First-principles data

Calculations on AgSc3O (I4/mcm) with r2SCAN+rVV10 yield a bulk modulus K of 113 GPa.